Simulation summary

r2SCAN-L gives Ba3SrSn2O8 (space group No. 38) (remark: doubtful: it includes the strain energy of another functional's geometry) a formation enthalpy of -2.55 eV/atom. PET-MAD-S 1.6 (machine-learned potential) predicts that Sn3Si6C (space group Imm2) has a formation enthalpy of 0.37 eV/atom. hybrid DFT (HSE06) gives Mn2Pt10AsP (space group I4/mmm) (remark: doubtful: it includes the strain energy of another functional's geometry) a formation enthalpy of -0.61 eV/atom. DFT (LDA) predicts that zircon-type YAsO4 (space group I41/amd) has a formation enthalpy of -2.60 eV/atom. hybrid DFT (HSE06) predicts that Rh5AgIn4 (space group No. 123) (remark: doubtful: it includes the strain energy of another functional's geometry) has a formation enthalpy of -0.49 eV/atom. hybrid DFT (HSE06) gives Hf3Ni2Ge4 (space group No. 12) a formation enthalpy of -0.63 eV/atom. PET-OMAD-S (machine-learned potential) gives TaNb2Mo9 (space group Immm) a formation enthalpy of -0.09 eV/atom. In the lab, U3Si (I4/mcm) shows a formation enthalpy of -22 kcal/mol (298 K). PBEsol+SOC gives U3Si (space group I4/mcm) (remark: doubtful: it includes the strain energy of another functional's geometry) a formation enthalpy of -0.25 eV/atom. DFT (r2SCAN) predicts that Nb2RhAu2 (space group No. 71) has a formation enthalpy of -0.27 eV/atom. PET-OMat-S (machine-learned potential) gives Cd4ZnSe3S2 (space group No. 5) a formation enthalpy of -0.65 eV/atom. DFT (r2SCAN) predicts that YPd2ZnGa2 (space group No. 164) has a formation enthalpy of -0.72 eV/atom. MACE-MPA-0 (machine-learned potential) predicts that La8As5S3 (space group R-3m) has a formation enthalpy of -1.83 eV/atom. hybrid DFT (HSE06) predicts that Co2Pt4Ni3 (space group C2/m) (remark: doubtful: it includes the strain energy of another functional's geometry) has a formation enthalpy of -0.35 eV/atom. PET-OMat-S (machine-learned potential) predicts that Co7Cu3 (space group No. 38) has a formation enthalpy of 0.09 eV/atom. hybrid DFT (HSE06) predicts that CsRbVF2Br4 (space group No. 119) has a formation enthalpy of -2.09 eV/atom. rev-vdW-DF2 gives Sn3Sb6Te11Se (space group No. 8) a formation enthalpy of -0.18 eV/atom. WC predicts that MgZnHg4Se6 (space group No. 8) (remark: doubtful: it includes the strain energy of another functional's geometry) has a formation enthalpy of -0.45 eV/atom. rev-vdW-DF2 predicts that MgPd5Al4 (space group No. 123) (remark: doubtful: it includes the strain energy of another functional's geometry) has a formation enthalpy of -0.84 eV/atom. DFT (LDA) predicts that RuCoNi2 (space group No. 187) (remark: doubtful: it includes the strain energy of another functional's geometry) has a formation enthalpy of 0.14 eV/atom. DFT (PBEsol) predicts that Hf2CrIn (space group No. 123) has a formation enthalpy of -0.08 eV/atom. hybrid DFT (HSE06) predicts that MgCdZn3Te5 (space group No. 8) has a formation enthalpy of -0.69 eV/atom. MACE-MPA-0 (machine-learned potential) predicts that CoTeBr (space group No. 59) (remark: doubtful: it includes the strain energy of another functional's geometry) has a formation enthalpy of -0.34 eV/atom. MACE-MPA-0 (machine-learned potential) predicts that a free-standing 2D crystal of TaSn3S8 (space group No. 12) (1-layer-thick film) (remark: doubtful: it includes the strain energy of another functional's geometry) has a formation enthalpy of -0.52 eV/atom. SevenNet-0 (machine-learned potential) predicts that Co6PdNi (space group P3m1) has a formation enthalpy of 0.05 eV/atom. DFT (PBEsol) gives Ta3WN4 (space group C2) a formation enthalpy of -1.05 eV/atom. As measured, ZrO2 (baddeleyite, P21/c) has a formation enthalpy of -1097.5 kJ/mol (298 K). hybrid DFT (HSE06) predicts that orthorhombic-I ZrO2 has a formation enthalpy of -3.58 eV/atom. DFT (r2SCAN) predicts that Sc2InS (space group No. 160) has a formation enthalpy of -1.31 eV/atom. mBEEF gives Zr5In3 (space group No. 65) (remark: doubtful: it includes the strain energy of another functional's geometry) a formation enthalpy of -0.35 eV/atom. rev-vdW-DF2 gives RbSrCl2Br (space group No. 127) (remark: doubtful: it includes the strain energy of another functional's geometry) a formation enthalpy of -2.38 eV/atom. rVV10 predicts that a free-standing 2D crystal of NbW4S10 (space group No. 8) (1-layer-thick film) has a formation enthalpy of -0.86 eV/atom. DFT (LDA) gives Co2Pt2NiAl5 (space group No. 38) (remark: doubtful: it includes the strain energy of another functional's geometry) a formation enthalpy of -0.75 eV/atom. In experiments on Sc2S3 (Fddd), the formation enthalpy is -1171.5 kJ/mol (298 K). DFT (r2SCAN) predicts that Sc2S3 (space group C2/c) has a formation enthalpy of -2.21 eV/atom.